{"formula": "monoclinic Lu2Ti4O11", "sg": "C2/c, monoclinic", "case": "Al_Ti defect, site 8f at 0.03 0.48 0.4", "xc": "r2SCAN with HSE06 band edges", "remark": "further charges may be stable", "zero phonon line (electron capture at charge 0) [eV]": 3.67, "relaxation energy (electron capture at charge 0) [eV]": 1.28, "mean phonon energy (electron capture at charge 0) [meV]": 61, "lower bound on the Huang Rhys factor (electron capture at charge 0)": 20.8, "classical barrier to nonradiative capture (electron capture at charge 0) [eV]": 1.12, "emission peak if radiative (electron capture at charge 0) [eV]": 2.39}
{"formula": "trigonal BaLaIr", "sg": "P-3m1, trigonal", "xc": "r2SCAN+rVV10", "exfoliation energy [meV/Å²]": 23.0, "exfoliation energy [meV/atom]": 71, "exfoliation energy from a better stacking [meV/Å²]": 29.4, "layer states at Fermi level [per eV per atom]": 0.61, "layer work function [eV]": 2.45}
{"formula": "trigonal YSc2N3", "sg": "P-3m1, trigonal", "case": "H_i defect, in the growth that favours it most", "xc": "r2SCAN with HSE06 band edges", "formation energy with Fermi level in mid gap [eV]": 0.91}
{"formula": "half-Heusler ZrRhSb", "case": "O_Sb defect, in the growth that favours it most", "xc": "r2SCAN with HSE06 band edges", "remark": "further charges may be stable", "formation energy with Fermi level at valence band top (charge +1) [eV]": 5.70, "formation energy with Fermi level at valence band top (charge 0) [eV]": 5.42, "formation energy with Fermi level at valence band top (charge -1) [eV]": 6.14, "formation energy with Fermi level at valence band top (charge -2) [eV]": 7.08, "formation energy with Fermi level at valence band top (charge -3) [eV]": 8.27}